Calculated properties

ωB97M-V//PBE0-D3(BJ) run on the gas-phase reaction ZnH(NiPr2) → ZnH2 + iPrN=CMe2 (remark: not checked against measurements) finished: 298 K reaction enthalpy = 92.0 kJ mol⁻¹, reaction free energy at 298 K and 1 bar = 45 kJ mol⁻¹, reaction free energy at 500 K and 1 bar = 13 kJ mol⁻¹, reaction free energy at 700 K and 1 bar = -19 kJ mol⁻¹
ωB97M-V//PBE0-D3(BJ) run on gas-phase reaction GaMe2Cl + H2O → GaMe2(OH) + HCl (remark: not checked against measurements) finished: 298 K reaction enthalpy = 64.9 kJ mol⁻¹, reaction free energy at 298 K and 1 bar = 65 kJ mol⁻¹, reaction free energy at 500 K and 1 bar = 64 kJ mol⁻¹, reaction free energy at 700 K and 1 bar = 63 kJ mol⁻¹